DFT results

We ran DD-PBE0 on a doubly H-occupied O vacancy in amorphous gallium zinc oxide (Ga/Zn = 1/5) (remark: a learned potential made the glass; not checked against measurements) and found that its σ[ε(+2/0)], site-to-site is 0.33 eV and its site-to-site standard deviation of the +2/0 thermodynamic transition level, allowing any energy-lowering hop in each charge state is 0.32 eV.

We ran HISS on an O vacancy holding one H in amorphous In-Ga oxide (In:Ga = 2:1) (remark: a learned potential made the glass; not checked against measurements; some of its traps are shallow in r2SCAN, and may ionise in a larger cell; leaves out sites that trap nothing; at some sites another trap is over 1 eV lower) and found that its site-to-site standard deviation of the +1/-1 thermodynamic transition level, allowing any energy-lowering hop in each charge state is 0.35 eV.

We ran HSE06 (relaxed in HSE06) on a-In₂O₃:O_i (remark: a learned potential made the glass; not checked against measurements, and a related check on crystals missed) and found that its σ[ε(0/-2)], site-to-site is 0.20 eV, its σ[ε(-1/-2)], site-to-site is 0.19 eV and its standard deviation σ of the site-resolved (0/-2) charge-state transition levels referenced to the valence-band maximum is 0.25 eV.

We ran DD-PBE0 on H interstitial in 4:1:1 (In:Ga:Zn) amorphous In-Ga-Zn oxide (remark: a learned potential made the glass; not checked against measurements; some of its traps are shallow in r2SCAN, and may ionise in a larger cell) and found that its σ[ε(+1/-1)], site-to-site is 0.22 eV and its site-to-site standard deviation of the +1/-1 thermodynamic transition level, allowing any energy-lowering hop in each charge state is 0.22 eV.

When interstitial H in amorphous In-Ga-Sn-Zn oxide (In:Ga:Sn:Zn = 2:1:1:2) is calculated with DD-PBE0 (remark: a learned potential made the glass; not checked against measurements), the std. dev. among sites of the +1/-1 transition energy level (only hydride sites kept for q = -1) is 0.16 eV.

We ran HSE06 (relaxed in HSE06) on H interstitial in 3:1:2 (In:Mg:Zn) amorphous In-Mg-Zn oxide (remark: a learned potential made the glass; not checked against measurements; the RPA puts such levels lower in energy; some of its traps are shallow in r2SCAN, and may ionise in a larger cell) and found that its σ[ε(+1/-1)], site-to-site is 0.28 eV and its site-to-site standard deviation of the +1/-1 thermodynamic transition level, allowing any energy-lowering hop in each charge state is 0.29 eV.